Calculated properties

crystal & symmetry & case & functional & remark & magnetization M [μB/atom] & measured \\
\hline
Ni2PdO4 & No. 65 & - & optB86b-vdW+U & not the ground state & 0.57 & - \\
Ba2ErPO6 & No. 225 & uniaxial strain ∥ [110]: +1.6% & BLYP+U & - & 0.30 & - \\
MnHgSeTe & No. 156 & - & LDA & not the ground state & 1.23 & - \\
Rh2NiCu4 & No. 139 & at the lattice parameters of Rh2NiZn4 & r2SCAN & - & 0.28 & - \\
TaFe2Ni & No. 123 & pressurized to 2.5 GPa & LDA+SOC & - & 0.62 & - \\
Ti2CoRuPt2Al2 & No. 21 & - & LDA & - & 0.10 & - \\
MgMnCo2 & No. 123 & (001) in-plane biaxial strain of -2.25% & PBEsol & - & 0.81 & - \\
FePt3 & I4/mmm & - & OFR2 & - & 0.98 & FePt3 (disordered fcc, Fm-3m): saturation moment per atom = 1 μB (disordered by cold working, low temperature) \\